First-principles data

Formula  Space group  Functional  Average volume per atom [Å³ per atom]
Ba2Au3SnSb4  P-4m2  r2SCAN+rVV10  28
NbRhSe4  Pmn21  r2SCAN+rVV10  22